Simulation summary

BN in P6$_3$/mmc, No. 194 (layered hexagonal structure, in tension along [2-1-10], other stresses relaxed) was studied in r²SCAN+rVV10 (remark: past the first instability in r2SCAN+rVV10), where its gap between the layers (at 25% tensile strain) equals 3.110 Å, its gap between the layers (at 27.5% tensile strain) equals 3.071 Å, its gap between the layers (at 30% tensile strain) equals 3.035 Å, its gap between the layers (at 32.5% tensile strain) equals 2.981 Å, its gap between the layers (at 35% tensile strain) equals 2.915 Å and its gap between the layers (at 37.5% tensile strain) equals 2.845 Å.
the gas-phase ligand-exchange reaction TaH(CH$_3$)$_2$Cl$_2$ + SiH$_4$ → TaH$_2$(CH$_3$)Cl$_2$ + SiH$_3$CH$_3$ was studied in CCSD(T)//ωB97X-D3(BJ) (remark: not checked against measurements; its basis overbinds saddles with such heavy atoms, so the barrier is probably too low), where its enthalpy of the singlet transition state relative to the separated reactants at 298 K equals 85.7 kJ/mol.
polar orthorhombic (Pca21) Hf0.5Zr0.5O2 with Ge on 3.12% of the cation sites and Ti on 3.12% of the cation sites (stress-free, one quasi-random Hf15Zr15GeTiO64 cell, uniform polarization reversal with the polar and spacer layers swapping roles) was studied in DFT-PBEsol (remark: not checked against measurements; another path to the same state is lower), where its ferroelectric switching barrier equals 64.2 meV per formula unit.
An O atom (bonded to 3 In; 2.82 Å from the defect) at an O vacancy holding one H (charge -1; as H on metal; the missing O was bonded to 2 In, 1 Ga and 1 Zn; nearest metals In at 2.1 Å, Zn at 2.1 Å, Ga at 2.3 Å, In at 2.9 Å and Ga at 3.4 Å) in amorphous mixed oxide of indium, gallium and zinc in the atomic proportions 2:3:1 was studied in HSE06 on r²SCAN geometries (remark: such values missed their lab check; a learned potential made the glass; it may ionize in a larger cell; metals trap two of the electrons, and in HSE06 such forms are almost never as stable as charge +1), where its oxygen-17 quadrupolar coupling C_Q equals 5.84 MHz.
Within DD-RSH-CAM, Ni at an interstitial site in hexagonal La$_2$O$_3$ in P$\bar{3}$m1, No. 164 (remark: a lower state may be missing; less sure for a partly filled d or f shell; r2SCAN misplaces the host's 4f levels; a charge may not be stable; the host's gap may be too wide; this method missed its lab check) is found to have an E$_{CBM}$ - E(−/2−) of 0.12 eV.
a lone Cl atom on free-standing monolayer h-BN with a four-atom defect hole consisting of one B site and its three neighbouring sites was studied in r²SCAN+rVV10 (remark: r2SCAN+rVV10 missed the one such barrier measured; bonds of the sheet break open), where its saddle-point energy for passage through the sheet relative to the isolated atom equals -1.44 eV, its transition-state energy for passing through the sheet, relative to ½ Cl$_2$ equals -0.15 eV and its relative energy of the penetration transition state, pristine-sheet adatom reference equals -0.80 eV.
perovskite CaTiO3 with 1 C for Ti in 8 formula units (stress-free, space group P1) was studied in r²SCAN+rVV10 (remark: not checked against measurements), where its largest O displacement magnitude u$_{max}$ from ideal positions equals 0.75 Å.
Within HSE06 on r²SCAN geometries, a Zn atom (neighbours O at 1.87, 1.93 and 1.95 Å; nearest metal Zn at 2.69 Å; 4.74 Å from the defect) at an O vacancy holding one H (charge 0; as H on metal; the missing O was bonded to 1 In and 2 Zn; nearest metals Zn at 1.8 Å, Zn at 1.9 Å, In at 2.7 Å, Zn at 3.2 Å and Zn at 3.7 Å) in amorphous indium zinc oxide with an atomic In:Zn ratio of 1:1 (remark: not checked against measurements; a learned potential made the glass; the isotropic part lacks core polarization; this form is never the stable one in HSE06) is found to have an isotropic part of the ⁶⁷Zn hyperfine interaction of 5.5 MHz, a principal ⁶⁷Zn hyperfine coupling constant of smallest magnitude of -0.1 MHz, an intermediate-magnitude principal component of the zinc-67 hyperfine interaction of 0.5 MHz and a largest-magnitude principal component of the zinc-67 hyperfine interaction of 15.9 MHz.
the aqueous conversion of [Mn(C4H3O6)(H2O)3]⁻ (octahedral, sextet, ligand bound by 1 alcohol O and 2 carboxyl O, protonated at alcohol O) to [Mn(C4H4O6)(OH)(H2O)2]⁻ (octahedral, sextet, ligand bound by 2 alcohol OH and 1 carboxyl O, protonated at coordinated alcohol O ×2) (balanced by liquid water; ligand, in any protonation state: L-tartrate) was studied in LC-ωPBE-D3(BJ)/SMD//B3LYP-D4 with no outer waters (remark: not checked against measurements), where its ΔG⦵ at 25 °C equals 5.9 kJ/mol.
gaseous Co(EtCp)(OH) (name: (ethylcyclopentadienyl)(hydroxo)cobalt) was studied in ωB97M-V//ωB97X-D3(BJ) (remark: not checked against measurements; a ground state's spin is unsure), where its first adiabatic ionization energy equals 7.72 eV.
AlN:Mg,Zr (16.7 and 16.7 cat%, respectively), layered hexagonal structure with the layers fixed flat (clamped to the wurtzite phase's (0001) plane at -2% biaxial strain, one quasi-random Al32Mg8Zr8N48 cell) was studied in HSE06 on r²SCAN+rVV10 geometries (remark: not checked against measurements), where its valence-band maximum (VBM) position vs. that of the WZ film, with energies lined up at the anions equals 0.86 eV and its anion-aligned CBM shift from the wurtzite film equals -0.58 eV.
One impact of a neutral 25 eV Xe atom on W(110) without adsorbates (incident along the normal, aimed at a point 0.1 Å from the highest W atom, on a line that passes 0.10 Å from W at the top and 1.48 Å from W 2.1 Å below the top, slab at 0 K, at the moment of the greatest force on the projectile) was studied in PBEsol on r²SCAN geometries (remark: not checked against measurements; one trajectory, not a mean), where its potential energy relative to the slab at rest and the projectile at infinity equals 15.08 eV.